Q: What does r2SCAN+rVV10 give for Ag2 Bi5 Sr5 (space group No. 12)?
A: The shortest Ag–Bi bond length is 2.84 Å, the smallest bismuth–bismuth separation d_min is 3.23 Å, the shortest Sr–Ag bond length is 3.37 Å and the shortest Sr–Bi bond length is 3.41 Å.

Q: What does r²SCAN give for Cs1 K1 O4 Sb2 (space group No. 5)?
A: The shortest Sb–O bond length is 1.97 Å, the shortest K–O bond length is 2.72 Å and the shortest Cs–O bond length is 2.91 Å.

Task: estimate the r²SCAN result for L12 HfAl3.
Answer: shortest Hf–Al bond length 2.87 Å

Task: estimate the r2SCAN+rVV10 result for C6H22N2O6P2 (space group No. 14).
Answer: shortest H–O bond length 1.00 Å, shortest H–N bond length 1.03 Å, shortest C–H bond length 1.09 Å, shortest H–P bond length 1.40 Å and shortest P–O bond length 1.51 Å

Task: estimate the r²SCAN result for Ag4 Ca2 Zn5 (space group No. 69).
Answer: shortest Ag–Zn bond length 2.63 Å, smallest zinc–zinc separation d_min 2.67 Å and shortest Ca–Ag bond length 3.09 Å

Task: estimate the r2SCAN+rVV10 result for Ba3 S2 Se1 (space group No. 71).
Answer: shortest Ba–S bond length 3.19 Å and shortest Ba–Se bond length 3.24 Å

Q: What does r²SCAN give for B2 Co1 Mo2 (space group No. 127)?
A: The smallest boron–boron separation d_min is 1.82 Å, the shortest Co–B bond length is 2.31 Å and the shortest Mo–B bond length is 2.31 Å.

Q: What does r²SCAN give for Ga2 Ir3 La1 (space group No. 191)?
A: The shortest Ir–Ga bond length is 2.52 Å and the shortest La–Ga bond length is 3.25 Å.

Q: What does r2SCAN+rVV10 give for Cu2 Li1 Se4 Ta1 (space group No. 111)?
A: The shortest Cu–Se bond length is 2.43 Å, the shortest Ta–Se bond length is 2.43 Å and the shortest Li–Se bond length is 2.58 Å.

Q: What does r²SCAN give for As2 Pd6 Se1 (space group No. 12)?
A: The shortest Pd–As bond length is 2.51 Å and the shortest Pd–Se bond length is 2.68 Å.

Task: estimate the r2SCAN+U result for NaSr3CoO6 (space group R-3c).
Answer: shortest Co–O bond length 1.90 Å, shortest Na–O bond length 2.34 Å and shortest Sr–O bond length 2.53 Å

Q: What does r²SCAN give for Cu4 La2 Si3 Zn1 (space group No. 115)?
A: The shortest Cu–Si bond length is 2.40 Å, the shortest Cu–Zn bond length is 2.45 Å and the shortest La–Si bond length is 3.16 Å.

Q: What does r²SCAN give for Co1 Ni2 Ti1 (space group No. 38)?
A: The smallest cobalt–cobalt separation d_min is 2.41 Å, the shortest Co–Ni bond length is 2.44 Å, the smallest nickel–nickel separation d_min is 2.44 Å, the shortest Ti–Co bond length is 2.52 Å and the shortest Ti–Ni bond length is 2.52 Å.

Task: estimate the r2SCAN+rVV10 result for Er1 Na2 Sb1 Te4 (space group No. 10).
Answer: shortest Er–Te bond length 3.06 Å, shortest Sb–Te bond length 3.07 Å and shortest Na–Te bond length 3.21 Å

Task: estimate the r²SCAN result for Ba1 Ga2 Ni3 (space group No. 12).
Answer: smallest nickel–nickel separation d_min 2.31 Å, shortest Ni–Ga bond length 2.36 Å and shortest Ba–Ni bond length 3.05 Å

Task: estimate the r2SCAN+rVV10 result for C10H10Br4I2N2O2U (space group P-1).
Answer: shortest N–H bond length 1.03 Å, shortest H–C bond length 1.08 Å, smallest carbon–carbon separation d_min 1.38 Å, shortest U–O bond length 1.77 Å, shortest C–I bond length 2.08 Å and shortest H–Br bond length 2.30 Å

Task: estimate the r²SCAN result for Co4 P2 Y1 (space group No. 136).
Answer: shortest Co–P bond length 2.30 Å and shortest Y–P bond length 2.80 Å

Task: estimate the r²SCAN result for Au1 La2 (space group No. 36).
Answer: shortest La–Au bond length 3.09 Å

Q: What does r²SCAN give for Ba1 La3 Ru1 (space group No. 38)?
A: The shortest La–Ru bond length is 2.52 Å, the shortest Ba–Ru bond length is 3.30 Å and the shortest Ba–La bond length is 3.93 Å.

Task: estimate the r²SCAN result for O3 Rh1 Y1 (space group No. 15).
Answer: shortest Rh–O bond length 2.00 Å and shortest Y–O bond length 2.23 Å

Task: estimate the r²SCAN result for Ca1 Cu2 In3 (space group No. 63).
Answer: shortest Cu–In bond length 2.60 Å and shortest Ca–In bond length 3.39 Å

Task: estimate the r²SCAN result for Br1 N2 Pu1 Sm1 (space group No. 11).
Answer: shortest Pu–N bond length 2.13 Å, shortest Sm–N bond length 2.32 Å and shortest Sm–Br bond length 3.15 Å

Q: What does r²SCAN give for Ag3 Ga4 Sr2 Zn1 (space group No. 115)?
A: The shortest Ag–Ga bond length is 2.61 Å, the shortest Zn–Ga bond length is 2.61 Å and the shortest Sr–Ag bond length is 3.40 Å.

Task: estimate the r2SCAN+U result for Fe10 O29 Sr10 (space group No. 47).
Answer: shortest Fe–O bond length 1.86 Å and shortest Sr–O bond length 2.62 Å

Task: estimate the r2SCAN+rVV10 result for Cs1 I6 Nb1 Rb1 (space group No. 5).
Answer: shortest Nb–I bond length 2.80 Å, shortest Rb–I bond length 3.58 Å and shortest Cs–I bond length 3.69 Å

Task: estimate the r2SCAN+rVV10 result for C15H15MnN5O4 (space group No. 2).
Answer: shortest N–H bond length 1.04 Å, shortest C–H bond length 1.08 Å, shortest C–O bond length 1.24 Å, shortest C–N bond length 1.34 Å, smallest nitrogen–nitrogen separation d_min 1.34 Å and shortest Mn–O bond length 2.11 Å

Task: estimate the r²SCAN result for Al1 Ir1 O6 Pt1 (space group No. 163).
Answer: shortest Al–O bond length 1.88 Å, shortest Ir–O bond length 1.95 Å and shortest Pt–O bond length 2.02 Å

Task: estimate the r²SCAN result for Cu1 Sc2 Si2 (space group No. 12).
Answer: shortest Cu–Si bond length 2.34 Å and shortest Sc–Si bond length 2.75 Å

Q: What does r²SCAN give for In3 Ir1 Sc8 (space group No. 186)?
A: The shortest Sc–Ir bond length is 2.62 Å and the shortest Sc–In bond length is 2.89 Å.

Q: What does r²SCAN give for Au2 Cu1 Pd9 (space group No. 123)?
A: The shortest Pd–Cu bond length is 2.69 Å, the smallest palladium–palladium separation d_min is 2.69 Å and the shortest Pd–Au bond length is 2.78 Å.

Q: What does r²SCAN give for PuRh2Au (space group P4/mmm)?
A: The shortest Pu–Rh bond length is 2.87 Å and the shortest Rh–Au bond length is 2.87 Å.

Q: What does r2SCAN+rVV10 give for Dy2 Rb3 S6 Sm1 (space group No. 12)?
A: The shortest Dy–S bond length is 2.76 Å, the shortest Sm–S bond length is 2.81 Å and the shortest Rb–S bond length is 3.28 Å.